PET-OMat-S (machine-learned potential) run on Mo2W2Nb3 (Fmm2) finished: E_f = -0.02 eV atom⁻¹
PBE run on MoTaSe3Te (P3m1) (remark: doubtful: it includes the strain energy of another functional's geometry) finished: E_f = -0.60 eV atom⁻¹
PET-MAD-S 1.6 (machine-learned potential) run on PbLiAs (P42/mmc) finished: E_f = -0.26 eV atom⁻¹
PET-OMat-S (machine-learned potential) run on Ru3CoSi4 (Pm) finished: E_f = -0.54 eV atom⁻¹
PBE run on Li2SrSi2 (I4/mmm) finished: E_f = -0.32 eV atom⁻¹
r2SCAN run on AlGaSc2O6 (Cm) (remark: doubtful: it includes the strain energy of another functional's geometry) finished: E_f = -3.19 eV atom⁻¹
PBE+U run on Rb6Mn2O5 (C2/m) finished: E_f = -1.47 eV atom⁻¹
PBEsol run on V2TiHfO8 (Pm) finished: E_f = -2.80 eV atom⁻¹
PBEsol run on Hf6O (P-31m) finished: E_f = -0.85 eV atom⁻¹
PBE run on WMnC2 (Amm2) (remark: doubtful: it includes the strain energy of another functional's geometry) finished: E_f = 0.60 eV atom⁻¹
PBEsol run on ordered Mg0.5Zn0.5O (Cm) finished: E_f = -2.10 eV atom⁻¹
PBE run on HfMo5N6 (C2/m) finished: E_f = -0.64 eV atom⁻¹